DFT results

a (201)-oriented InV2O6 surface in C2/m was studied in r2SCAN, where its specific surface energy equals 0.8 J/m2. Within r2SCAN with the coupling to phonons, Co3Al3Si4 in Im-3m is found to have a Sommerfeld coefficient γ (r2SCAN, SOC-corrected where applicable) of 7.45 mJ/(mol K²). K3AuSn4 in Pmmn was studied in r2SCAN+rVV10, where its atomic volume equals 35 Å³/atom. Within r2SCAN, with independent particles, TbZnSn2 in P4/nmm is found to have an extinction coefficient k of the film at 193 nm of 2.20, a n (film, λ = 193 nm) of 0.95 and a thickness giving an optical density (OD) of 3 at a wavelength of 193 nm of 51 nm. Within r2SCAN, Lu2Pd3Ga in P-3m1 is found to have a theoretical E_gap of 0.0 eV. The (0001) surface of Ag3SnTe3 in R-3 was studied in r2SCAN+rVV10, where its specific surface energy equals 0.4 J/m2. BaLa3Te4 in R-3m was studied in r2SCAN+rVV10, where its hyperbolic bandwidth equals 0.00 eV, its CIELAB chroma equals 16, its CIE L* equals 42, its CIELAB red–green component equals 15, its b* (yellowness/blueness) equals -6 and its minimum plasma energy over polarizations equals 2.59 eV. Within HSE06 with independent particles, at long wavelengths, HgCr2O4 in Fd-3m is found to have a long-wavelength birefringence in the independent-particle approximation with HSE06 bands of 0.000 and a static refractive index (HSE06, independent-particle approximation) of 2.16.